DFT results

interstitial H near the orthorhombic Hf0.5Zr0.5O2(100)/amorphous SiO2 interface, 1.4 Å into the amorphous SiO2 from interface 2, bonded to 1 O at charge +1, bonded to 1 Hf + 1 Zr at charge -1 by r²SCAN (remark: one site in one model; shallow levels aren't counted; its depth differs with its charge) → stable charge with the Fermi level at the VBM of orthorhombic Hf0.5Zr0.5O2 1 e, stable charge with the Fermi level at the CBM of orthorhombic Hf0.5Zr0.5O2 -1 e
AlH on the mixed aluminum/cobalt-terminated CoAl (110) surface by optB88-vdW//rev-vdW-DF2 (remark: the same calculation in rev-vdW-DF2 missed its lab check) → formation energy (against Al(s) and H2(g)) -1.11 eV
amorphous Al2O3 with 7.2 OH per nm², butyltrihydroxysilane adsorbed, 1.11 nm² cell by rev-vdW-DF2//r2SCAN+rVV10 (remark: not checked against measurements; one patch of a glass that a learned potential made; the slab has a lower form) → molecular adsorption energy (negative if bound) -1.86 eV
4-layer stack of InSe in AbbA BccB AbbA BccB stacking, sites lettered from the bottom, anions in capitals by r2SCAN+rVV10 (remark: not checked against measurements) → share of the conduction band minimum on layer 1 from the bottom 20 %, share of the conduction band minimum on layer 2 from the bottom 31 %, share of the conduction band minimum on layer 3 from the bottom 29 %, share of the conduction band minimum on layer 4 from the bottom 20 %
m-ZrO2, N_O–H_i pair, charge -1, spin 1/2, on the O site with 3 Zr at a mean 2.09 Å, about C1 symmetry, nucleus: N with 1 H at 1.03 Å and 3 Zr at 2.11 to 2.20 Å, part of the defect, 2.17 Å from the atom with the most spin by HSE06 (remark: this charge is never the stable one) → isotropic ¹⁴N hyperfine coupling a -0.78 MHz, axial ¹⁴N hyperfine coupling b (A∥ = a + 2b) -0.11 MHz, quadrupole coupling eQVzz/h of ¹⁴N 2.69 MHz, field-gradient asymmetry η 0.14, net spin on the atom (in its Voronoi cell) 0.004 electrons, net p spin on the atom (in its PAW sphere) -0.004 electrons
RhSi (Pnma), interstitial Rh by PBEsol (remark: the same calculation in r2SCAN missed its lab check on diffusion in compounds) → migration barrier (along b) 0.93 eV, activation energy of diffusion, formation plus migration (along b, stoichiometric crystal at 300 °C) 4.03 eV
amorphous HfO2 sandwiched between TiN(001) electrodes, O atom (bonded to 3 Hf at 2.01 to 2.27 Å; 1.7 Å from the defect's centre; 3.5 Å into the amorphous HfO2 from the electrode's outer plane) at an O vacancy (2.0 Å into the amorphous HfO2 from the electrode's outer plane) in a stack by LAK ΔSCF on r2SCAN geometries (remark: atoms' shifts narrowly missed their lab check; one small model of the interface; the stack has a lower, rebuilt form; the shift's zero is unsure by a few tenths of an eV) → core-level O 1s binding-energy shift (relative to the mean line 3 to 5.5 Å from the metal in the amorphous HfO2 without the defect) -0.04 eV
amorphous InGaZnO4 with a low mass density of 4.75 g cm⁻³, O atom (bonded to 2 Ga and 1 Zn; 2.82 Å from the defect) at an O vacancy holding one H (charge +1; as H on metal; the missing O was bonded to 2 Ga and 1 Zn; nearest metals Ga at 1.7 Å, Ga at 1.9 Å, Zn at 2.3 Å, Ga at 3.6 Å and In at 3.8 Å) by r²SCAN (remark: such values missed their lab check; a learned potential made the glass) → quadrupole coupling C_Q of ¹⁷O 5.52 MHz, field-gradient asymmetry η 0.32
bare Mo(110), reaction Mo(cht)(CO)3 → Mo(cht)(CO)2* + CO* (Mo(cht)(CO)3 = tricarbonyl(cycloheptatriene)molybdenum) at a full inhibitor layer of butylphosphonic acid (bound by BuPO3H2 → PC4H10O3* + ½ H2; 5.9 per nm²), 1.54 nm² cell by optB88-vdW//r2SCAN+rVV10 (remark: not checked against measurements; a structure isn't fully relaxed; a surface atom is drawn up, over an unknown barrier; from a constrained structure, not a true saddle) → transition-state energy (relative to the separated reactants) 5.18 eV, activation barrier (from the adsorbed state) 5.81 eV, shift of the transition-state energy by the inhibitor (inhibited less uninhibited surface, each at its best site) 9.82 eV
HfZrO4 (P2_1), point defect H_i, an ordered alloy by HSE06 (remark: a lower state may be missing; the carriers may be the host's own; a further charge may be stable) → highest stable charge 1 e, lowest stable charge -1 e
P21/c monoclinic phase of ZrO2 with N dopants at 3.12% of anion sites and charge-neutralizing O vacancies at 1.56% of sites, stress-free, Zr32O61N2 cell by r2SCAN+rVV10 (remark: not checked against measurements) → mean optical permittivity 4.96
C (Fd-3m), V on C's site, charge +1, V relaxed off the site, no free-carrier scattering, 1e20 defects/cm³ by r2SCAN + T-matrix and Boltzmann transport (remark: this method missed its lab check on dopants that give free carriers) → mean phonon-defect scattering rate from the force-constant change alone (4 THz) 0.27 ns⁻¹, mean phonon-defect scattering rate from the force-constant change alone (6 THz) 1.4 ns⁻¹, mean phonon-defect scattering rate from the force-constant change alone (8 THz) 4.8 ns⁻¹, mean phonon-defect scattering rate from the force-constant change alone (12 THz) 32 ns⁻¹, mean phonon-defect scattering rate from the force-constant change alone (16 THz) 170 ns⁻¹, mean phonon-defect scattering rate from the force-constant change alone (24 THz) 130 ns⁻¹
Si(100) (2×1) reconstructed surface with every dimer atom capped by one H, reaction Ru(C6H6)(chd) → Ru(C6H6)* + chd (Ru(C6H6)(chd) = (benzene)(1,3-cyclohexadiene)ruthenium), 1.18 nm² cell, gas at 10 Pa by transition-state theory on HSE06-D3(BJ)//r2SCAN+rVV10 (remark: r2SCAN+rVV10 missed its lab check on sticking probabilities; a lower path may exist; from a constrained structure, not a true saddle; the products lie above the transition state; with estimated vibrations) → Arrhenius activation energy of the reaction from the adsorbed state (250 °C) 1.59 eV, log10 of the rate constant of the reaction from the adsorbed state in s⁻¹ (250 °C) -2.6, log10 of the reaction probability per collision (250 °C) -14.1
the aqueous cleavage of the Zn-O bond of Zn(OH)(H2O)2-OZn(OH)(H2O)2 (a cluster model of an oxide of In, Ga, Zn or Sn, such as IGZO or ITO) by Cl⁻, 3 further explicit waters, etchant at 1 mol/L, an alternative to the lowest path found, a path on which the metal first binds the new group by PBE0-D3(BJ)/SMD//B3LYP-D4 (remark: this method missed its lab check; rough, as a constrained structure stands in for a saddle; the metal has fewer neighbors than in many solids, so may react far more easily than its film; the metal may hold too few waters; ωB97M-V's barriers on metals are below measured ones; forms with a further bridge, which can be much lower, were left out) → Gibbs energy barrier at 25 °C (largest rise from the reactants or any minimum reached first) 49.5 kJ/mol
gaseous MoClBr2, name: dibromochloromolybdenum by ωB97M-V//ωB97X-D3(BJ) → Mo 4d share of the orbital emptied by vertical ionization 70 %, Cl 3p share of the orbital emptied by vertical ionization 18 %, Br 4p share of the orbital emptied by vertical ionization 10 %, root-mean-square radius of the orbital emptied by vertical ionization 1.6 Å
formation of the I⁺ fragment ion from gaseous CHI2⁺ by neutral loss of CHI by ωB97M-V//ωB97X-D3(BJ) (remark: not checked against measurements; a ground state's spin is unsure) → dissociation energy at 0 K 4.91 eV
amorphous SiOCN with 11% H by HSE06 on r2SCAN+rVV10 cells (remark: the glass is a bond-switching model) → calculated gap with tail states 5.63 eV
wurtzite Al0.75Sc0.25N with substitutional Mg on 6.25% of cations, charge-compensated by N vacancies on 2.08% of the N sublattice, stress-free, one quasi-random Al33Sc12Mg3N47 cell by r²SCAN (remark: the same calculation in r2SCAN+rVV10 missed its lab check) → electromechanical coupling kt² 18.0 %
tetragonal rutile SnO2, Nb_Sn–Vac_Sn pair, charge -3, atom: Nb with 6 O at 1.82 to 2.17 Å, part of the defect by PBEsol ΔSCF on r2SCAN geometries (remark: such values missed their lab check, which had only other elements; less sure, as charge may have moved towards the hole) → core-level Nb 3d binding-energy shift (relative to Nb on Sn's site at charge +1) -2.05 eV
amorphous HfO2 surface with an OH density of 6.7 nm⁻², reaction [C4H9O3P]H* + Hf(NMe2)4 → [C4H9O3P]Hf(NMe2)3* + HNMe2 (Hf(NMe2)4 = tetrakis(dimethylamido)hafnium) at a full inhibitor layer of butylphosphonic acid (bound by BuPO3H2 + OH* → PC4H10O3* + H2O; 3.3 per nm²), less one molecule per cell,, 1.19 nm² cell by HSE06-D3(BJ)//r2SCAN+rVV10 (remark: not checked against measurements; one patch of a glass that a learned potential made) → reaction energy (from the separated reactants to the adsorbed products) -2.00 eV, reaction energy (from the separated reactants to the separated products) -1.13 eV
amorphous oxide of Ga and Zn in the atomic ratio 1:5, O atom (neighbours Ga at 1.85 Å (which has 3 O), Ga at 1.93 Å (5 O), Zn at 2.10 Å (4 O), Zn at 2.20 Å (4 O); 2.34 Å from the defect) at an O vacancy holding one H (charge 0; as H on metal; the missing O was bonded to 1 Ga and 3 Zn; nearest metals Ga at 1.7 Å, Zn at 2.1 Å, Zn at 2.1 Å, Zn at 2.5 Å and Ga at 3.2 Å) by LAK on r2SCAN geometries (remark: not checked against measurements; a learned potential made the glass; this form is never the stable one in HSE06) → isotropic ¹⁷O hyperfine coupling -61.3 MHz, principal ¹⁷O hyperfine value (smallest in size) -48.5 MHz, principal ¹⁷O hyperfine value (middle in size) -48.6 MHz, principal ¹⁷O hyperfine value (largest in size) -86.8 MHz
dissociation of adsorbed SiHF into adsorbed SiH and an adsorbed F atom on Si-terminated PtSi(011) (axes b < a < c) by r2SCAN+rVV10//rev-vdW-DF2 (remark: not checked against measurements) → reaction energy (each species adsorbed separately) -0.51 eV
TiCl4/C49-TiSi2(021) (Si-terminated, a < c < b) by rev-vdW-DF2 → longest Ti-Cl bond length within the adsorbate 2.19 Å
surface reaction cyclo[CCCH2CHCHCHCHCH](ads) → cyclo[CCCH2CCHCHCHCH](ads) + H(ads) on IrAl(110) with mixed Al/Ir termination by optB88-vdW//rev-vdW-DF2 (remark: the same calculation in rev-vdW-DF2 missed its lab check) → activation barrier from the adsorbed reactant 1.52 eV
gas-phase reaction ZnCl(dmae) → ZnCl + dmae, dmae: 2-dimethylaminoethoxo by CCSD(T)//PBE0-D3(BJ) (remark: not checked against measurements) → bond dissociation enthalpy at 298 K 452.4 kJ/mol
amorphous phase of In-Ga-Zn-O with 2:1:1 cation stoichiometry, O atom (of a hydroxyl; neighbours Zn at 2.02 Å (which has 4 O), Zn at 2.09 Å (5 O), In at 2.17 Å (6 O); H at 0.996 Å; 1.0 Å from the defect) at interstitial H (charge +1; as a hydroxyl; nearest metals Zn at 2.4 Å, In at 2.6 Å, Zn at 2.6 Å, Ga at 2.7 Å and In at 2.8 Å) by r2SCAN with half a core hole (remark: such values missed their lab check; a learned potential made the glass; includes a lasting rearrangement of the glass) → shift of the onset of the O K-edge absorption (relative to the same atom without the defect) 1.80 eV, shift of the centroid of the O K-edge absorption (relative to the same atom without the defect) 1.42 eV
an isolated pair of neutral B and O atoms, lowest electronic state found, spin-unrestricted by scalar-relativistic r2SCAN → expectation value of S² (0.6 Å apart) 0.75, expectation value of S² (0.7 Å apart) 0.75, expectation value of S² (0.8 Å apart) 0.76, expectation value of S² (0.9 Å apart) 0.76, expectation value of S² (1 Å apart) 0.76
amorphous Ga2O3, O atom (neighbours Ga at 1.88 Å (which has 4 O), Ga at 1.91 Å (5 O), Ga at 2.01 Å (5 O); 2.56 Å from the defect) at an O vacancy (charge +1; the missing O was bonded to 3 Ga; nearest metals Ga at 1.7 Å, Ga at 2.0 Å, Ga at 2.8 Å, Ga at 3.1 Å and Ga at 3.4 Å) by r²SCAN (remark: not checked against measurements; a learned potential made the glass; it may ionize in a larger cell; this form is never the stable one in HSE06) → isotropic ¹⁷O hyperfine coupling -202 MHz, principal ¹⁷O hyperfine value (smallest in size) -190 MHz, principal ¹⁷O hyperfine value (middle in size) -191 MHz, principal ¹⁷O hyperfine value (largest in size) -223 MHz
cubic Sc2O3, point defect Na_i by r²SCAN (remark: this charge state isn't settled) → distance from the Na atom to its nearest neighbour, O (charge -1) 2.18 Å
the aqueous cleavage of the Ge-H bond of GeH(SiH3)(OH)-H (a cluster model of SiGe) by water, 3 further explicit waters, in pure water, direct path with no adduct by LC-ωPBE-D3(BJ)/SMD//B3LYP-D4 (remark: this method missed its lab check; ωB97M-V's barriers for Ge and SiGe are far above those from measured etch rates) → Gibbs energy barrier at 25 °C (largest rise from the reactants or any minimum reached first) 162.6 kJ/mol, log10 of the Eyring rate per bond in s⁻¹ (25 °C, in pure water) -15.7
elementary step Co(CO)3(NO)* + * → Co(CO)2(NO)* + CO* on Co(0001) by harmonic transition-state theory on r2SCAN+rVV10//rev-vdW-DF2 (remark: the same calculation in rev-vdW-DF2 missed its lab check on barriers; its magnetic state may differ from rev-vdW-DF2's; it probably has a faster way to split; no saddle, as the path falls straight to the products) → log10 of the backward rate constant in s⁻¹ (300 °C, per site at unit coverages) 10.8, log10 of the reaction probability per collision from the gas (300 °C) 0.0
gas-phase dissociation SiH2(OMe) → SiH2 + OCH3 by CCSD(T)//ωB97X-D3(BJ) (remark: not checked against measurements) → bond dissociation energy at 0 K 3.72 eV